Task: estimate the derived from AMSET without the carriers' screening of phonons (r2SCAN's bands fitted to HSE06's, with spin-orbit coupling), and from the phonons' Boltzmann equation (r2SCAN+rVV10) result for orthorhombic AgInTeSe in I2_12_12_1.
Answer: figure of merit zT at 300 K and optimal hole doping, with κ_l from first principles 0.291

Q: What does derived from AMSET without the carriers' screening of phonons (r2SCAN's bands fitted to HSE06's, with spin-orbit coupling), and from the phonons' Boltzmann equation (r2SCAN) give for tetragonal Ag2BeGeO4 in I-4?
A: The figure of merit zT at 300 K and optimal hole doping, with κ_l from first principles is 0.068.